First-principles data

Compound  Space group  Method  Static dielectric constant  expt.
monoclinic Ga$_2$S$_3$  Cc  r2SCAN  9.1  Ga2S3 (γ, F-43m): static permittivity 7.5 (298 K, infrared reflectivity)
Gd3YO6  R-3  r2SCAN, with HSE06's ε∞  13.2  -
lakargiite (CaZrO$_3$)  -  r2SCAN0  32.7  static permittivity 28 (ceramic, 293 K, at 5 GHz)
SrLa3MgAlO8  Amm2  r2SCAN  33.8  -